First-principles data

transition-state theory on rev-vdW-DF2//r2SCAN+rVV10 predicts that the reaction C6H13S* + H2 → HexSH + H* at a full inhibitor layer of hexanethiol (bound by HexSH → C6H13S* + ½ H2; 5.7 per nm²) on clean ruthenium (0001) surface (1.57 nm² slab cell, gas phase at 10 Pa) (remark: r2SCAN+rVV10 missed its lab check on layers' densities and losses; a higher saddle may lie on the way; a lower path may exist; the loss may only thin the layer) has a log10(r_net / s⁻¹) per site at 150 °C, competing reactions neglected of -14.9, a log10(r_net / s⁻¹) per site at 250 °C, competing reactions neglected of -10.3, a log10(r_net / s⁻¹) per site at 350 °C, competing reactions neglected of -7.2 and a log10(r_net / s⁻¹) per site at 450 °C, competing reactions neglected of -5.1.
transition-state theory on ωB97M-V//r2SCAN+rVV10 gives the reaction N-H* + hexyne → N-(hexyne·H)* (hexyne = 3-hexyne) on amorphous Si3N4 surface with 4.3 NH2 nm⁻² and 4.3 NH nm⁻² (1.16 nm² slab cell, gas phase at 10 Pa) (remark: r2SCAN+rVV10 missed its lab check on sticking probabilities; its edge-sharing tetrahedra may be unusually reactive; one patch of a glass that a learned potential made; the slab has a lower form) a log10(r_net / s⁻¹) per site at 150 °C, competing reactions neglected of -18.3, a log10(r_net / s⁻¹) per site at 250 °C, competing reactions neglected of -15.1, a log10(r_net / s⁻¹) per site at 350 °C, competing reactions neglected of -12.9 and a log10(r_net / s⁻¹) per site at 450 °C, competing reactions neglected of -11.3.
transition-state theory on r2SCAN+rVV10 gives the reaction butanal → C4H8O* (in which its C bonds to the surface's N) on pristine (100) surface of TiN (1.16 nm² slab cell, gas phase at 10 Pa) (remark: this method missed its lab check on sticking probabilities; the path was followed in a higher electronic state; the product can fall back, so it assumes a further step that takes 1 s; with estimated vibrations) a log10(r_net / s⁻¹) per site at 150 °C, competing reactions neglected of -3.6, a log10(r_net / s⁻¹) per site at 250 °C, competing reactions neglected of -2.9, a log10(r_net / s⁻¹) per site at 350 °C, competing reactions neglected of -4.1 and a log10(r_net / s⁻¹) per site at 450 °C, competing reactions neglected of -5.5.
transition-state theory on ωB97M-V//r2SCAN+rVV10 gives the reaction O-H* + AlMe3 → O-AlMe2* + CH4 (AlMe3 = trimethylaluminium) on a-SiO2 with a surface OH coverage of 4.1 per nm² (1.45 nm² slab cell, gas phase at 10 Pa) (remark: r2SCAN+rVV10 missed its lab check on sticking probabilities; one patch of a glass that a learned potential made; the slab has a lower form) a log10(r_net / s⁻¹) per site at 150 °C, competing reactions neglected of 4.5, a log10(r_net / s⁻¹) per site at 250 °C, competing reactions neglected of 4.4, a log10(r_net / s⁻¹) per site at 350 °C, competing reactions neglected of 4.3 and a log10(r_net / s⁻¹) per site at 450 °C, competing reactions neglected of 3.9.
transition-state theory on optB88-vdW//r2SCAN+rVV10 gives the reaction Ru(tmm)(CO)3 → Ru(tmm)(CO)2* + CO* (Ru(tmm)(CO)3 = tricarbonyl(trimethylenemethane)ruthenium) at a full inhibitor layer of benzenethiol (bound by PhSH → C6H5S* + ½ H2; 5.4 per nm²), less one molecule per cell, on clean copper (111) surface (1.48 nm² slab cell, gas phase at 10 Pa) (remark: not checked against measurements; a higher saddle may lie on the way; a lower path may exist; the inhibitors move aside, over an unknown barrier; the product can fall back, so it assumes a further step that takes 1 s; with estimated vibrations) a log10(r_net / s⁻¹) per site at 150 °C, competing reactions neglected of -54.6, a log10(r_net / s⁻¹) per site at 250 °C, competing reactions neglected of -46.7 and a log10(r_net / s⁻¹) per site at 350 °C, competing reactions neglected of -41.3.
transition-state theory on optB88-vdW//r2SCAN+rVV10 predicts that the reaction Hf(NMe2)4 → C8H23HfN4* + H* (by C-H scission; Hf(NMe2)4 = tetrakis(dimethylamido)hafnium) at a full inhibitor layer of butyl(dimethylamino)dimethylsilane (bound by SiMe2(nBu)(NMe2) → SiC8H20N* + ½ H2; 2.0 per nm²), less one molecule per cell, on bare W(110) (1.48 nm² cell, gas at 10 Pa) (remark: not checked against measurements; assumes that the H is carried off; other bonds change too; with estimated vibrations) has a log10(r_net / s⁻¹) per site at 150 °C, competing reactions neglected of -3.9, a log10(r_net / s⁻¹) per site at 250 °C, competing reactions neglected of -4.4 and a log10(r_net / s⁻¹) per site at 350 °C, competing reactions neglected of -4.8.
transition-state theory on rev-vdW-DF2//r2SCAN+rVV10 gives the reaction Mo(PhEt)2 → C16H19Mo* + H* (by C-H scission; Mo(PhEt)2 = bis(ethylbenzene)molybdenum) at a full inhibitor layer of butanethiol (bound by BuSH → C4H9S* + ½ H2; 5.9 per nm²) on bare Mo(110) (1.54 nm² cell, gas at 10 Pa) (remark: not checked against measurements; a structure isn't fully relaxed; from a constrained structure, not a true saddle; the final products' energy is unknown; the inhibitors move aside, over an unknown barrier; with estimated vibrations) a log10(r_net / s⁻¹) per site at 150 °C, competing reactions neglected of -51.4, a log10(r_net / s⁻¹) per site at 250 °C, competing reactions neglected of -42.0 and a log10(r_net / s⁻¹) per site at 350 °C, competing reactions neglected of -35.6.
transition-state theory on optB88-vdW//r2SCAN+rVV10 predicts that the reaction C4H10N* + H2O → BuNH2 + OH* at a full inhibitor layer of butylamine (bound by BuNH2 + OH* → C4H10N* + H2O; 4.2 per nm²) on a-HfO2 with a surface OH coverage of 6.7 per nm² (1.19 nm² slab cell, gas phase at 10 Pa) (remark: r2SCAN+rVV10 missed its lab check on layers' densities and losses; a higher saddle may lie on the way; a lower path may exist; an unconfirmed saddle; one patch of a glass that a learned potential made; with estimated vibrations) has a log10(r_net / s⁻¹) per site at 150 °C, competing reactions neglected of -0.3, a log10(r_net / s⁻¹) per site at 250 °C, competing reactions neglected of 0.4, a log10(r_net / s⁻¹) per site at 350 °C, competing reactions neglected of 0.9 and a log10(r_net / s⁻¹) per site at 450 °C, competing reactions neglected of 1.2.
transition-state theory on r2SCAN+rVV10 gives the reaction O-H* + Ru(EtCp)2 → O-Ru(EtCp)* + EtCpH (Ru(EtCp)2 = bis(ethylcyclopentadienyl)ruthenium) at a full inhibitor layer of aniline (bound by aniline + OH* → C6H6N* + H2O; 4.5 per nm²) on a-Al2O3 with a surface OH coverage of 7.2 per nm² (1.11 nm² slab cell, gas phase at 10 Pa) (remark: not checked against measurements; from a constrained structure, not a true saddle; one patch of a glass that a learned potential made; the final products' energy is unknown; the slab has a lower form; with estimated vibrations) a log10(r_net / s⁻¹) per site at 150 °C, competing reactions neglected of -106.4, a log10(r_net / s⁻¹) per site at 250 °C, competing reactions neglected of -86.5 and a log10(r_net / s⁻¹) per site at 350 °C, competing reactions neglected of -73.0.